Pt5NiAs (P4/mmm) by DFT-r2SCAN => average volume per atom 15.5 Å^3/atom